r²SCAN gives PdAu (Pm-3m) (constrained to the PdCu lattice) an elastic stiffness coefficient c44 of 221.3 GPa and a ν_VRH of 0.415.
GGA-PBE predicts that CdHgAsCl (P3m1) has a formation energy of -0.3 eV per atom.